First-principles data

Compound  Case  Method  Remark  Activation energy of non-dissociative desorption at 250 °C (Arrhenius) [eV]  log10 of the rate coefficient for molecular desorption in s⁻¹ at 150 °C  log10 of the rate coefficient for molecular desorption in s⁻¹ at 250 °C  log10 of the rate coefficient for molecular desorption in s⁻¹ at 350 °C
amorphous HfO2 with 6.7 OH per nm²  HfCl4 adsorbed on a full inhibitor layer of 1,2,4-triazole (bound by triazole + OH* → C2H2N3* + H2O; 4.2 per nm²), 1.19 nm² cell  transition-state theory on ωB97M-V//r²SCAN+rVV10  not checked against measurements; one patch of a glass that a learned potential made; with estimated vibrations  1.50  0.3  3.7  6.0